Computed values

gaseous [NbF5]2, name: niobium pentafluoride dimer; ωB97X-D3(BJ); Hirshfeld charge on each Nb atom 1.08 e; lowest F Hirshfeld atomic charge -0.23 e; most positive F net atomic charge by Hirshfeld partitioning -0.20 e
gaseous [(NbCl5)2]⁺, doublet, cation of: niobium pentachloride dimer; ωB97X-D3(BJ); Hirshfeld charge on each Nb atom 0.71 e; lowest Cl Hirshfeld atomic charge -0.11 e; most positive Cl net atomic charge by Hirshfeld partitioning -0.01 e; Hirshfeld spin density on each niobium atom 0.00; lowest spin population on an individual chlorine atom from Hirshfeld analysis 0.00; maximum Hirshfeld spin population ρs(Cl) 0.46